formula & symmetry & system & method & remark & work function Φ [eV] \\
\hline
(100) MgZr₂As₂ surface & #127 & 14.6 Å thick & DFT-HSE06 & - & 4.1 \\
(100) MnPdP surface & #129 & 3.6 Å thick & HSE12s & doubtful & 4.1 \\
(110) Ru₄RhPt₃ surface & #99 & 5.7 Å thick & DFT (LDA) & - & 5.2 \\
MgTaGe & - & thin (001)-oriented layer, thickness t ≈ 14 Å (ordered-cell indices), In substitution at the outermost Mg sites & SOGGA & - & 4.5 \\
MgMnAu2 & - & (110) film, about 9 Å thick, with Zn for the outermost Mg & DFT-r2SCAN & - & 4.5 \\
(111) Pd₂P surface & #225 & 13.0 Å thick & DFT-HSE06 & - & 4.4 \\
(110) Sr₂Au₂Bi surface & #65 & 9.0 Å thick & DFT-r2SCAN & doubtful & 2.5 \\
MoCr & Fd-3m & (311) surface, 7.2 Å film & WC & - & 3.6 \\
Sc3Pd2 & P4/mbm & (100) surface, 10.9 Å film & HSE12 & - & 3.5 \\
(101) FeRh₄ surface & #139 & 7.9 Å thick & DFT-HSE06 & not the ground state; doubtful & 4.2 \\
(001) Ag₈Cu surface & #2 & 12.2 Å thick & DFT-PBEsol & - & 4.3 \\
(0001) Rh₂Pt surface & #164 & 13.2 Å thick & HSE03+SOC & - & 5.1 \\
Ti6NO2 & P-31m & (11-20) surface, 5.1 Å film & MGGAC & - & 3.6 \\
La4Br5Cl & C2/m & (010) surface, 8.0 Å film & DFT-r2SCAN & - & 2.5 \\
(110) Ti₃RhZn₂ surface & #99 & 6.6 Å thick & DFT-PBEsol & - & 4.5 \\
MnFeNi2 & R3m & (11-20) surface, 7.3 Å film & DFT-PBEsol & doubtful & 4.3 \\
(110) MgAg₂TeSe₄ surface & #74 & 13.9 Å thick & DFT-HSE06 & - & 5.1 \\
(001) SrLaAu₃ surface & #63 & 9.1 Å thick & DFT-HSE06 & - & 3.1 \\
(11-20) AuCu₅Sn₆ surface & #148 & 7.2 Å thick & r2SCAN+D3(BJ)-ATM+SOC & - & 4.4 \\
(10-10) Hf₆PtP₂ surface & #189 & 6.3 Å thick & DFT-r2SCAN & - & 4.0 \\
TiAu2Zn2 & Cmcm & (010) surface, 8.6 Å film & DFT-PBEsol & - & 4.4 \\
Zr4AuAg & P4/mmm & (110) surface, 4.6 Å film & DFT-PBEsol & - & 4.0 \\
(110) SrSc₄Zn₅ surface & #123 & 7.2 Å thick & DFT-r2SCAN & - & 3.6 \\
(100) Hf₂Ta₃VC₆ surface & #12 & 4.7 Å thick & DFT-HSE06 & - & 3.5 \\
Ba4Mg5Y & P4/mmm & (110) surface, 8.7 Å film & DFT-PBEsol & - & 2.7 \\
(010) CoGa₂ surface & #63 & 12.6 Å thick & DFT (LDA) & - & 4.3 \\
Ru4Co & R-3m & (10-11) surface, 9.1 Å film & DFT-PBEsol & - & 4.6 \\
(010) LaFe₂C₂ surface & #70 & 6.4 Å thick & optB88-vdW & - & 3.1 \\
(110) WIr₃Co₂ surface & #12 & 7.6 Å thick & DFT-PBEsol & - & 4.9 \\
Ta2Fe3Co & P63/mmc & (10-10) surface, 8.1 Å film & DFT-PBEsol & - & 4.4 \\
(11-20) SnGe₃C₂ surface & #156 & 7.2 Å thick & GAM & - & 4.5 \\
(110) MgY₃Pd₂CuAl₂ surface & #38 & 7.5 Å thick & DFT (LDA) & - & 3.0 \\